Computed values

the reaction AlH(acac)* → Al(acac)* + H* on Al/Rh-terminated RhAl(110), acac: acetylacetonate by optB88-vdW//rev-vdW-DF2 (remark: this method puts whole depositions too far uphill) => reaction energy (each species adsorbed separately) -0.01 eV
dissociation of adsorbed CH₃NH₂ into CH₂NH₂* and H* on Al-terminated Al₃Ti(110) by harmonic transition-state theory on rev-vdW-DF2 (remark: this method missed its lab check on barriers; a lower minimum than the products' lies just after the saddle) => log10 of the backward rate constant in s⁻¹ (300 °C, per site at unit coverages) 2.2
isolated neutral C–Co diatomic system, lowest-lying state found, measured from the free-atom dissociation limit by scalar-relativistic MP2 (remark: not checked against measurements; far from CCSD(T), as second order isn't enough) => interaction energy (1 Å apart) 9.600 eV, interaction energy (1.1 Å apart) 1.835 eV, interaction energy (1.2 Å apart) -3.099 eV, interaction energy (1.3 Å apart) -6.129 eV, interaction energy (1.4 Å apart) -7.714 eV
gas-phase dissociative ionization e⁻ + InCl3(NMe3) → InCl2(NMe3) + Cl⁺ + 2 e⁻ by ωB97M-V//ωB97X-D3(BJ) (remark: not checked against measurements) => thermochemical threshold energy at 0 K 17.10 eV
adsorbed SO₂ on clean RuAl(110), not dissociated, surface concentration 1.00E14 cm-2 by vdW-DF2 (remark: the same calculation in r2SCAN+rVV10 missed its lab check) => adsorption energy (negative if bound) -1.56 eV
amorphous SiO₂ with 4.1 OH/nm², inhibitor layer of chlorotrimethylsilane (bound by SiMe3Cl + H* → SiC3H9* + HCl), 1.45 nm² supercell by ωB97M-V//r2SCAN+rVV10 (remark: r2SCAN+rVV10 missed its lab check on layers' densities and losses; one patch of a glass that a learned potential made; the slab has a lower form; this layer may not form) => saturation coverage (until sites run out or further molecules gain over 0.5 eV less than the first) 3.4 molecules per nm²
(0001) surface of ruthenium carrying 8.9 F per nm² on the terrace, etch step *RuO + *F → RuOF(g) (the Ru is an adatom, and takes F from the terrace), 1.01 nm² surface cell by r2SCAN+rVV10 (remark: a structure isn't fully relaxed) => zero-point correction to the activation barrier (from the start of the path) -0.01 eV
the aqueous cleavage of the Si-Cl bond of SiH2(SiH3)-Cl (a cluster model of silicon after a halogen's etch) by water (helped by HF), 3 further explicit waters, etchant at 1 mol/L, associative path by ωB97M-V/SMD//B3LYP-D4 (remark: this method missed its lab check) => Gibbs energy of the reactant complex relative to the separated reactants (25 °C) 27.5 kJ/mol, Gibbs energy of the intermediate relative to the separated reactants (adduct, 25 °C) 21.6 kJ/mol, Gibbs energy of the second transition state relative to the separated reactants (Si-Cl breaks and H transfer, 25 °C) 31.2 kJ/mol, Gibbs energy of the product complex relative to the separated reactants (25 °C) 13.2 kJ/mol
amorphous Al₂O₃ with 7.2 OH/nm², reaction acetone → C3H5O* + H* (as an enolate), 1.11 nm² slab cell, gas phase at 10 Pa by transition-state theory on optB88-vdW//r2SCAN+rVV10 (remark: r2SCAN+rVV10 missed its lab check on sticking probabilities; a lower path may exist; includes a surface proton's move; one patch of a glass that a learned potential made; other bonds change too; the product can fall back, so it assumes a further step that takes 1 s; the slab has a lower form; with estimated vibrations) => log10 of the net rate per site in s⁻¹, ignoring competing reactions (150 °C) -8.4, log10 of the net rate per site in s⁻¹, ignoring competing reactions (250 °C) -9.7, log10 of the net rate per site in s⁻¹, ignoring competing reactions (350 °C) -10.6, log10 of the net rate per site in s⁻¹, ignoring competing reactions (450 °C) -11.3
bare C54-TiSi2(001), Si atom (in SiH2; bonded to 2 H, and to 2 Si and Ti of the surface) of reacted SiH2I2 (split into SiH2 (on Si and Ti) and 2 × I (on Ti)), coverage 0.64 per nm² by r2SCAN ΔSCF on r2SCAN+rVV10 geometries (remark: its lab check passed, but had no case like this; the thin slab distorts; the surface is metastable, as it has a lower form; other products may be lower) => core-level Si 2p3/2 binding energy (from the Fermi level, calibrated to one measured line) 99.40 eV, core-level Si 2p3/2 binding-energy shift (relative to the substrate's own line) 0.43 eV, initial-state part of the Si 2p3/2 shift (relative to the substrate's own line) 0.22 eV, final-state (screening) part of the Si 2p3/2 shift (relative to the substrate's own line) 0.21 eV
Si(100)-(2×1), with one H on each dimer atom, O atom (in C6H15O3Si; bonded to C and Si; one of 3 alike) of the adsorbed product of the step Si-H* + Si(OEt)4 → Si-Si(OEt)3* + EtOH, coverage 0.85 per nm² by HSE06 ΔSCF on r2SCAN+rVV10 geometries (remark: its lab check passed, but had no case like this; the product may have lower forms) => core-level O 1s binding energy (from the vacuum level of the adsorbate-free surface, calibrated to one measured line) 536.53 eV
Cd1 Sr1 (Pm3̄m), crystal structure from r2SCAN by DFT-r2SCAN => product ρλ of resistivity and mean free path (constant mean free path) 13.9 ×10⁻¹⁶ Ω m²
Au2 In1 Y2 (P4/mbm), crystal structure from r2SCAN by LAK => product ρλ of resistivity and mean free path (constant mean free path, along a) 27.3 ×10⁻¹⁶ Ω m², product ρλ of resistivity and mean free path (constant mean free path, along c) 9.22 ×10⁻¹⁶ Ω m², product ρλ of resistivity and mean free path (constant mean free path, from the conductivity's mean over directions) 16.5 ×10⁻¹⁶ Ω m²
gas-phase electron-impact dissociative ionization NiCl + e⁻ → Ni⁺ + Cl + 2e⁻ by r2SCAN-D4//ωB97X-D3(BJ) (remark: not checked against measurements; the double hybrid and the other functionals disagree) => thermochemical threshold energy at 0 K 12.08 eV
amorphous Ga₂O₃, O atom (bonded to 3 Ga; 2.97 Å from the defect) at interstitial H (charge +1; as a hydroxyl; nearest metals Ga at 2.3 Å, Ga at 2.4 Å, Ga at 2.4 Å, Ga at 2.8 Å and Ga at 3.0 Å) by LAK on r2SCAN geometries (remark: such values missed their lab check; a learned potential made the glass) => quadrupole coupling C_Q of ¹⁷O 6.07 MHz
second transition state in the aqueous oxidation of the Si-Si bond of SiF-Si across the dimer of a nine-atom cage cut from Si(100) and capped with H (a cluster model of silicon) by H2O2, 3 further explicit waters, etchant at 1 mol/L, multistep oxidation; at this point: Si-O forms, Si-Si breaks, O-O breaks and 2 H transfers by ωB97M-V/SMD//B3LYP-D4 => Si-Si Wiberg bond order (bond to the leaving group) 0.63, intrinsic atomic orbital charge on the central Si 0.82 e, intrinsic atomic orbital charge on the leaving Si -0.07 e
Si0.5Ge0.5(100)-(2×1), with one H on each dimer atom, reaction Si-H* + SiMe3(NMe2) → Si-SiMe3* + HNMe2 (ligand exchange on a hydrogen-ended surface), 1.22 nm² cell by rev-vdW-DF2//r2SCAN+rVV10 (remark: not checked against measurements; one random arrangement of the alloy) => adsorption energy before reaction (negative if bound) -0.43 eV, reaction energy (from the separated reactants to the separated products) 0.04 eV, reaction energy (from the separated reactants to the adsorbed products, before desorption) -0.25 eV, desorption energy of the gaseous product 0.29 eV
gas-phase reaction MnCp2 + H2O → MnCp(OH) + CpH by CCSD(T)//PBE0-D3(BJ) (remark: not checked against measurements; a ground state's spin is unsure) => reaction enthalpy at 298 K 37.4 kJ/mol
ZrO2 (P42/nmc), Ru on Zr's site by r2SCAN with HSE06 band edges => zero phonon line (electron capture at charge +1) 3.13 eV, relaxation energy (electron capture at charge +1) 0.89 eV, mean phonon energy (electron capture at charge +1) 66 meV, lower bound on the Huang Rhys factor (electron capture at charge +1) 13.6, classical barrier to nonradiative capture (electron capture at charge +1) 1.41 eV, emission width at 300 K (electron capture at charge +1) 0.62 eV
the gas-phase dissociative ionization e⁻ + Ir(C5Me5)(C2H4) → Ir(C5Me5) + C2H4⁺ + 2 e⁻ by PBE0-D3(BJ)//ωB97X-D3(BJ) (remark: not checked against measurements; a ground state's spin is unsure) => thermochemical threshold energy at 0 K 13.29 eV
SiN(C(CH₃)(NCH(CH₃)₂))(CH(CH₃)₂) surface species on (110)-oriented, Co/Si-terminated CoSi₂ by RPBE//rev-vdW-DF2 (remark: the same calculation in rev-vdW-DF2 missed its lab check) => formation energy (against CH4(g), NH3(g), SiH4(g) and H2(g)) 7.79 eV
Hf1 O4 Zr1 (Pc), Fe incorporated on the Hf sublattice (Fe_{Hf}), polar orthorhombic phase, Hf and Zr in alternate (001) planes, charge -1, spin 5/2, about C1 symmetry, nucleus: O with 1 Fe at 2.10 Å, 2 Zr at 2.13 to 2.29 Å and 1 Hf at 2.23 Å, 2.1 Å from the atom with the most spin by r2SCAN on HSE06 geometries => quadrupole coupling eQVzz/h of ¹⁷O 1.13 MHz, net spin on the atom (in its Voronoi cell) 0.092 electrons
CoCp2 adsorbed on hydroxylated anatase TiO2(001), with 4.7 terminal OH per nm², coverage 0.78 per nm², intact by rev-vdW-DF2//r2SCAN+rVV10 (remark: not checked against measurements; the gap nearly closes, so it's sensitive to the cell and method; the real surface's reconstruction is left out) => adsorption energy (negative if bound) -1.28 eV
second intermediate in the aqueous cleavage of the Si-Si bond of SiH2(OH)-Si(OH)3 (a cluster model of silicon) by OH⁻, 3 further explicit waters, etchant at 1 mol/L, associative path; at this point: with the bond broken and a new group on the center by ωB97M-V/SMD//B3LYP-D4 => intrinsic atomic orbital charge on the central Si 1.35 e, intrinsic atomic orbital charge on the leaving Si 0.97 e